Computed values

According to r²SCAN+rVV10, the etch step (*N)2Si(OH)2 + H2O(g) + H2O(g) → (*N)Si(OH)3 + *NH + H2O(g) (H2O breaking the Si-N back bond, with a second H2O as the proton's relay; once the site has reacted with 1 H2O; the site also has a dative bond to *NH2) on β-Si3N4(0001) surface with 6.0 OH groups and 6.0 NH groups per nm² (1.50 nm² cell) (remark: one edge is a state of the slab's back; the surface is metastable, as it has a lower form) has a highest occupied orbital energy of the initial slab on the absolute vacuum scale of -6.43 eV and a LUMO level of the slab before the etch step (E_vac = 0) of -1.81 eV.